First-principles data

r2SCAN meta-GGA gives an O atom (bonded to 4 In; 3.03 Å from the defect) at an O vacancy holding one H (charge +1; as H on metal; the missing O was bonded to 2 In and 1 Ga; nearest metals Ga at 2.0 Å, In at 2.1 Å, In at 2.7 Å, Ga at 3.0 Å and Zn at 3.3 Å) in amorphous InGaZnO4 of low density (5.53 g/cm³) (remark: such values missed their lab check; a learned potential made the glass) a ¹⁷O C_Q of -2.20 MHz and a η (EFG) of 0.35.
LC-ωPBE-D3(BJ)/SMD//B3LYP-D4 gives the reaction of the F⁻ anion with Ge(OH)3–OGeH3 (model compound for GeO2) that cleaves the Ge–O linkage in water (3 further explicit waters, etchant at 1 mol/L, associative path) (remark: this method missed its lab check) a ΔG‡(25 °C, largest rise from reactants or any earlier minimum) of 80.0 kJ/mol and a log10 k (Eyring, per bond, k in s⁻¹, 25 °C, 1 M etchant) of -1.2.
r2SCAN-D4/SMD//B3LYP-D4 predicts that the aqueous cleavage of the Si-N bond of Si(NHSiH3)3-NH2 (a cluster model of silicon nitride) by F⁻ with NH4⁺ (3 further explicit waters, etchant at 1 mol/L, its parts already together, associative path) (remark: this method missed its lab check; ωB97M-V's Si-N barriers are far below those from measured etch rates) has a ΔG‡(25 °C, largest rise from reactants or any earlier minimum) of 45.6 kJ/mol and a decadic logarithm of the Eyring–Polanyi rate per bond in s⁻¹ at 25 °C with the pre-formed etchant complex at 1 mol dm⁻³ of 4.8.
RPBE ΔSCF on r2SCAN+rVV10 geometries predicts that an F atom (bonded to Al and Ru of the surface; one of 3 alike) of reacted hexafluorobutadiene (split into 3 × F (on Al and Ru) and C4F3 (on Al and Ru)) on bare RuAl(110) (coverage 1.00 per nm²) (remark: its lab check passed, but had no case like this; other products may be lower) has a binding energy of the F 1s photoemission line (zero at the Fermi level, calibrated using one measured line) of 684.15 eV.
r2SCAN on r2SCAN+rVV10 geometries gives a surface O atom (bonded to 2 Al, and to Si of the adsorbate; accepting an H bond from O; 0.2 Å above the adsorbate-free surface's top heavy atom) beside the adsorbed product of the step O-H* + SiHCl3 → O-SiHCl2* + HCl on hydroxylated (0001) surface of α-Al2O3 with a bridging OH density of 15.3 nm⁻² (coverage 0.73 per nm²) (remark: the product may have lower forms) a Bader atomic charge q(O) in the electronic ground state of -1.62 e and a final-state Bader charge of O, including the core-hole charge of -0.93 e.
r2SCAN meta-GGA gives an O atom (bonded to 3 In and 1 Zn; to 2 In and 2 Zn without the defect; 2.56 Å from the defect) at interstitial H (charge -1; as a hydroxyl; nearest metals Zn at 2.4 Å, Zn at 2.5 Å, In at 2.6 Å, In at 2.6 Å and In at 2.8 Å) in indium zinc oxide (amorphous, 1 In per 2 Zn) (remark: not checked against measurements; a learned potential made the glass; it may ionize in a larger cell; metals trap two of the electrons, and in HSE06 such forms are almost never as stable as charge +1; includes a lasting rearrangement of the glass; without the cell's charged background, about 0.2 eV higher per unit of positive charge; with the core hole its sign may differ) an initial-state O 1s binding energy relative to the average for oxygen in the defect-free film of -0.70 eV and a change in the atom's initial-state O 1s binding energy on introducing the defect of -0.78 eV.
RPBE ΔSCF on r2SCAN+rVV10 geometries predicts that a surface Mo atom (bonded to O, H and 10 Mo; 1.2 Å below the adsorbate-free surface's top heavy atom) beside the adsorbed product of the step MeOH → OMe* + H* (MeOH dissociates at a bond to H) on Mo(110), with half a layer of O in threefold hollows (2×1) (coverage 0.89 per nm²) (remark: the product may have lower forms) has a binding energy of the Mo 3d5/2 photoemission line (zero at the Fermi level, calibrated using one measured line) of 228.05 eV and a Mo 3d5/2 BE shift from the substrate signal of 0.16 eV.
LAK on r2SCAN geometries predicts that a Ga atom (bonded to 3 O; to 4 O without the defect; 3.10 Å from the defect) at interstitial H (charge -1; as a hydroxyl; nearest metals Zn at 2.5 Å, In at 2.7 Å, Zn at 2.7 Å, In at 3.0 Å and Ga at 3.1 Å) in amorphous In-Ga-Zn oxide (In:Ga:Zn = 2:2:1) (remark: such values missed their lab check; a learned potential made the glass; metals trap two of the electrons, and in HSE06 such forms are almost never as stable as charge +1) has a ⁷¹Ga quadrupolar coupling constant C_Q of 19.5 MHz.
HSE06-D3(BJ)//r2SCAN+rVV10 gives the reaction O-H* + HfCp(NMe2)3 → O-Hf(C5H5)(NMe2)2* + HNMe2 (HfCp(NMe2)3 = (cyclopentadienyl)tris(dimethylamido)hafnium) at a full inhibitor layer of butyltrihydroxysilane (bound by Si(nBu)(OH)3 + H* → SiC4H11O2* + H2O; 2.8 per nm²), less one molecule per cell, on amorphous SiO2 with 4.1 OH per nm² (1.45 nm² cell) (remark: not checked against measurements; one patch of a glass that a learned potential made; the slab has a lower form) a ΔE_TS (vs. separated reactants) of -1.12 eV, a ΔE‡ shift of the TS level by the inhibitor (inhibited − uninhibited, best site on each) of 0.55 eV, an adsorbed-product state energy with respect to the isolated reactants of -1.77 eV and an energy of the separated products relative to the separated reactants of -1.08 eV.
DD-PBE0 on HSE06 geometries predicts that Cr on Hf's site in monoclinic HfO2 (space group P21/c) (charge +2, spin 1, about C1 symmetry, nucleus: O with 1 Cr at 1.76 Å and 2 Hf at 2.16 to 2.19 Å, 1.76 Å from the atom with the most spin) (remark: a lower, rearranged state exists) has an isotropic hyperfine parameter a for ¹⁷O of 1.04 MHz, a uniaxial hyperfine constant b of the oxygen-17 nucleus (A∥ = a + 2b) of -6.50 MHz, an oxygen-17 quadrupole coupling constant (QCC) of -3.37 MHz and a ∫(ρ↑ − ρ↓) dV over the atom's Voronoi cell of 0.026 electrons.
HISS gives missing O atom near the interface of amorphous Al2O3 with amorphous InGa3Zn2O8 (6.5 Å into the amorphous InGa3Zn2O8 from interface 2, at a site bonded to 1 Ga + 2 In + 1 Zn, Fermi level at the VBM of amorphous InGa3Zn2O8, against O2 molecules) (remark: one site in one model; not checked against measurements) a formation energy (q = +1) of 2.01 eV and a formation energy (q = 0) of 4.61 eV.
r2SCAN+rVV10 gives single Ca adatom on a free-standing pristine 1T-PtS2 monolayer (remark: not checked against measurements) a trans-sheet penetration energy barrier measured from the as-landed position of 3.22 eV and a barrier to cross the sheet from its most stable binding site of 3.39 eV.
rev-vdW-DF2 predicts that solid Nb2I10 (molecular crystal, space group P-1, 1 formula unit per primitive cell) (remark: this method missed its lab check on differences between like compounds; melting and decomposition are ignored; the crystal's vibrations may need more k-points; this functional's sublimation energies depend on the pseudopotentials) has a log₁₀(P_sat/Pa) at 25 °C of -9.2, a log₁₀(P_sat/Pa) at 225 °C of 0.6, a log₁₀(P_sat/Pa) at 275 °C of 1.9, a log₁₀(P_sat/Pa) at 325 °C of 3.0 and a solid–vapour equilibrium temperature at 1 Torr of 558 K.
rev-vdW-DF2 gives the surface reaction RuCl2* + H* → RuCl* + HCl* on the Ru/Si-terminated (110) surface of CsCl-type RuSi (remark: this method missed its lab check) an E_act vs. separately adsorbed reactants of 1.55 eV.
r2SCAN+rVV10 predicts that Ru(EtCp)2 adsorbed on bare Cu(111) (coverage 0.67 per nm², intact) has a d_min(C_ads-Cu_surf) of 2.64 Å, a largest change in d(Ru–C) from the free to the adsorbed molecule of 0.012 Å, a largest change in d(C–H) from the free to the adsorbed molecule of 0.012 Å and a largest C-C bond length change upon adsorption of 0.011 Å.
rev-vdW-DF2 gives MoCp2 adsorbed on Si-terminated Mo3Si(110) a d(Mo–H) in the adsorbate of 1.81 Å and a d(C–H) in the adsorbate of 1.18 Å.
HISS + transition-state theory with a kT/h prefactor gives a Si dangling bond (backed by three Si, a centre of the Pb family) near the interface of structural model 4 of the Si(001)/SiO2 interface (1.3 Å into the Si from interface 1, total charge 0, reaction: Si• + H2 → Si-H + H) (remark: one path at one site in one model; the released atom ends up bonded, not free; the same calculation in HSE06 missed its lab check) a log10(k_f/s⁻¹) with zero-point energy correction at 125 °C of 4.9, a log10(k_f/s⁻¹) with zero-point energy correction at 400 °C of 8.4, a common logarithm of the zero-point-corrected back-reaction rate in s⁻¹ at 125 °C of 7.8 and a common logarithm of the zero-point-corrected back-reaction rate in s⁻¹ at 400 °C of 10.1.
r2SCAN on r2SCAN+rVV10 geometries gives the (11-20)-plane 180° domain wall of wz-Al0.833Mg0.083Zr0.083N (the armchair inversion boundary, one random arrangement of 240 sites) (remark: not checked against measurements) a σ_DW of 250 mJ/m² and a mean ΔE_DW,mig (flat wall, single step) of 231 mJ/m².
r2SCAN meta-GGA predicts that the bound O–vacancy pair, with the vacancy on the Ti site, in titanium monoaluminide (space group P4/mmm) (O next to 2 Al and 3 Ti, including the vacancy's formation, O taken from H2O with release of H2, removed Ti referred to the pure element) (remark: not checked against measurements; run without spin, though r2SCAN would give the crystal moments) has a solution energy E_sol excluding zero-point energy of 0.40 eV and a dissolution energy including zero-point vibrational energy of 0.17 eV.
HSE06 hybrid DFT gives a complex of a substitutional C impurity at the O site and a substitutional Mg impurity at the Ga site in β-gallium sesquioxide (in its lowest form at each charge) (remark: the pair may not be bound; the supercell may bias an open shell's anisotropy; not checked against measurements) a hydrostatic strain-induced shift in formation energy for charge state q = -2 at ΔV/V = -1.5%, with E_F at the valence band maximum of 232 meV, a hydrostatic strain-induced shift in formation energy for charge state q = -2 at ΔV/V = +1.5%, with E_F at the valence band maximum of -234 meV, a change in defect formation energy at -2% biaxial strain in the (001) plane for charge state -2, with the Fermi level at the VBM of 428 meV, a change in defect formation energy at +2% biaxial strain in the (001) plane for charge state -2, with the Fermi level at the VBM of -669 meV, a ΔE^f (q = -2, E_F = E_v, σ ∥ [100], ε = -1%) of 68 meV and a ΔE^f (q = -2, E_F = E_v, σ ∥ [100], ε = +1%) of -72 meV.
r2SCAN ΔSCF on HSE06 geometries gives an O atom (bonded to 4 Hf at 2.08 to 2.42 Å; 4.8 Å into the amorphous HfO2 from the SiO2/HfO2 interface nearest the channel's upper face) in a stack of aluminum-doped HfO2/SiO2 on (001) silicon (remark: atoms' shifts narrowly missed their lab check; one small model of the interface; a final state kept from drawing electrons into an empty level; includes this model's interface dipole) an O 1s core-level shift relative to the mean binding energy inside the amorphous SiO2 on the channel's top face of -0.84 eV.
r2SCAN on r2SCAN+rVV10 geometries gives intact adsorbed CH2 on Si-terminated bare CoSi2(111) surface (outermost trilayer Si-Co-Si) (coverage 0.91 per nm²) a work function Φ of the adsorbate/substrate system of 5.10 eV.
r2SCAN meta-GGA predicts that B at the coincidence interface of Ru(0001) with β-Si3N4(0001) (one solute atom per 1.58 nm², matched at 25:3 surface cells, rotated by 30°, Si3N4 strained by 2.6% and 2.6%) (remark: not checked against measurements; an idealized interface, with no sites tried inside the Si3N4) has an E_seg^FS, interstitial solute from bulk Ru to the Ru fracture surface (negative = bound) of -1.22 eV.
r2SCAN+rVV10 gives amorphous Si3N4 with 4.3 NH2 and 4.3 NH per nm², with adsorbed HfI4 (coverage 0.86 per nm², intact) (remark: one small patch, and a learned potential made the glass; the surface is metastable, as it has a lower form; at best metastable, as a reacted form is lower in r2SCAN+rVV10) a sum of the net atomic Bader charges over the adsorbate of -0.09 e and a vacuum level shift ΔE_vac due to adsorption of 1.88 eV.